Simulation summary

According to PBE, VEuO3 (Pm-3m) has a ΔE_f of -2.8 eV/atom. According to r2SCAN, IrNi2Re2 (Cmcm) has a calculated E_gap of 0.0 eV. According to r²SCAN+rVV10, Li2ZnGeSe4 (I-4) has a calculated density of 4.23 g cm⁻³, an energy above the convex hull of competing phases of -20 meV/atom and a cohesive energy of 3.37 eV/atom. When Li2ZnGeSe4 (monoclinic, Pc) is measured, the density is 4.193 g/cm³ (calculated from X-ray cell). At the r2SCAN level, BaLaAlHfO6 (F-43m) shows a total magnetic moment per atom of 0.0 μB/atom. According to r2SCAN, CuLuO2 (P63/mmc) has an ion-clamped dielectric constant (r²SCAN) of 4.80. At the r²SCAN+rVV10 level, TlFeCl6 (R-3) shows a calculated density of 4.23 g cm⁻³, an energy above the convex hull of competing phases of 54 meV/atom and a cohesive energy of 2.89 eV/atom. At the r2SCAN level, K3YB2O6 (Pnnm) shows a calculated density of 3.05 g cm⁻³, an energy above the convex hull of competing phases of -44 meV/atom and a cohesive energy of 5.71 eV/atom. According to r²SCAN+rVV10, VCuO3 (Pnma) has a total magnetic moment per atom of 0.0 μB/atom.